Calculated properties

Crystal & Case & Method & Remark & Result \\
\hline
an isolated pair of neutral Ag and Pb atoms & lowest electronic state found, spin-unrestricted & scalar-relativistic r2SCAN & - & 2M_S at R = 0.4 Å 1; 2M_S at R = 0.45 Å 1; 2M_S at R = 0.5 Å 1; 2M_S at R = 0.7 Å 1; 2M_S at R = 0.8 Å 1; 2M_S at R = 0.9 Å 1 \\
N–O pair (neutral atoms, isolated) & lowest-energy spin-unrestricted solution found & scalar-relativistic r2SCAN & - & 2M_S at R = 0.6 Å 1; 2M_S at R = 0.7 Å 1; 2M_S at R = 0.8 Å 1; 2M_S at R = 0.9 Å 1; 2M_S at R = 1 Å 1 \\
an isolated pair of neutral Br and Pt atoms & lowest electronic state found, spin-unrestricted & scalar-relativistic r2SCAN & - & 2M_S at R = 0.8 Å 1; 2M_S at R = 0.9 Å 1; 2M_S at R = 1 Å 1; 2M_S at R = 1.1 Å 1; 2M_S at R = 1.2 Å 1; 2M_S at R = 1.3 Å 1 \\
an isolated pair of neutral Na and Sn atoms & lowest electronic state found, spin-unrestricted & scalar-relativistic ωB97M-V & unlike r2SCAN's & 2M_S at R = 1.1 Å 1; 2M_S at R = 1.2 Å 1 \\
an isolated pair of neutral Ag and Os atoms & lowest electronic state found, spin-unrestricted & scalar-relativistic CCSD(T) & unlike r2SCAN's & 2M_S at R = 1.8 Å 5 \\
Cl–La pair (neutral atoms, isolated) & lowest-energy spin-unrestricted solution found & scalar-relativistic MP2 & unlike r2SCAN's & 2M_S at R = 0.4 Å 0.00; 2M_S at R = 1 Å 0.00; 2M_S at R = 1.2 Å 0.00; 2M_S at R = 1.5 Å 0.00; 2M_S at R = 1.6 Å 0.00; 2M_S at R = 2 Å 0.00 \\
Zn–Cs pair (neutral atoms, isolated) & lowest-energy spin-unrestricted solution found & scalar-relativistic r2SCAN & - & 2M_S at R = 2.2 Å 1; 2M_S at R = 2.4 Å 1; 2M_S at R = 2.6 Å 1; 2M_S at R = 2.8 Å 1; 2M_S at R = 3 Å 1; 2M_S at R = 3.25 Å 1 \\
Pt–Pb pair (neutral atoms, isolated) & lowest-energy spin-unrestricted solution found & scalar-relativistic Hartree-Fock & unlike r2SCAN's & 2M_S at R = 0.5 Å 2; 2M_S at R = 1.6 Å 2 \\
isolated Nb⁰–Nb⁰ atom pair & lowest-energy spin-unrestricted solution found & scalar-relativistic r2SCAN & spin-contaminated, so the true ground state's may differ & 2M_S at R = 0.45 Å 0.00; 2M_S at R = 0.5 Å 0.00; 2M_S at R = 2 Å 0.00 \\
Kr–Rh pair (neutral atoms, isolated) & lowest-energy spin-unrestricted solution found & scalar-relativistic LDA & unlike r2SCAN's & 2M_S at R = 0.35 Å 3; 2M_S at R = 2.6 Å 1; 2M_S at R = 2.8 Å 1; 2M_S at R = 3 Å 1 \\
K–Sc pair (neutral atoms, isolated) & lowest-energy spin-unrestricted solution found & scalar-relativistic PBE0 & unlike r2SCAN's & 2M_S at R = 0.25 Å 0.00 \\
I–Xe pair (neutral atoms, isolated) & lowest-energy spin-unrestricted solution found & scalar-relativistic r2SCAN & - & 2M_S at R = 1 Å 1; 2M_S at R = 1.1 Å 1; 2M_S at R = 1.2 Å 1; 2M_S at R = 1.3 Å 1; 2M_S at R = 1.4 Å 1; 2M_S at R = 1.5 Å 1 \\